| compound | case | theory | remark | differential reaction energy per molecule from 3.20 to 3.74 molecules/nm² (negative = favorable) [eV] | differential reaction energy per molecule from 3.74 to 4.48 molecules/nm² (negative = favorable) [eV] |
|---|---|---|---|---|---|
| pristine TiN(100) | ordered monolayer of the thiol C11H24OS (R-SH → RS* + ½ H2, R = 11-hydroxyundecyl) | r²SCAN+rVV10 on rev-vdW-DF2 geometries | not checked against measurements; a small difference, which magnifies errors | -2.4 | -2.4 |